P7Ru12Sc2 in P-6 / r²SCAN / magnetic moment per atom: 0.00 μB per atom
La3Bi7 in Cmmm / r²SCAN+rVV10 / magnetic moment per atom: 0.00 μB per atom
AlBa3P3 in Cmce / r²SCAN+rVV10 / magnetic moment per atom: 0.00 μB per atom
Bi2ZnB2O7 in Pba2 / r²SCAN / magnetic moment per atom: 0.00 μB per atom
C6Fe23 in Fm-3m / r²SCAN / magnetic moment per atom: 1.96 μB per atom
claudetite II (As2O3) in P2_1/c / r²SCAN+rVV10 / magnetic moment per atom: 0.00 μB per atom
double perovskite Ba2CaO6Te / r²SCAN / magnetic moment per atom: 0.00 μB per atom
GeO9V3 in I4cm / r²SCAN+U (remark: the magnetic order is undecided) / magnetic moment per atom: 0.00 μB per atom
SrBi4Ti4O15 in Cmcm / HSE06 / magnetic moment per atom: 0.00 μB per atom
ZnWO4 in P2/c / r²SCAN+U / magnetic moment per atom: 0.00 μB per atom
Cd2P4SiSn in I-4 / r²SCAN / magnetic moment per atom: 0.00 μB per atom
K3SSe2 in P-62m / r²SCAN / magnetic moment per atom: 0.00 μB per atom
antifluorite Na2O / r²SCAN0 / magnetic moment per atom: 0.00 μB per atom
Cu2Ge3O8 in C2/m / r²SCAN+U / magnetic moment per atom: 0.00 μB per atom
MgAlCrO4 in Imma / r²SCAN / magnetic moment per atom: 0.00 μB per atom
Na2O13Ti6 in C2/m / r²SCAN+rVV10 / magnetic moment per atom: 0.00 μB per atom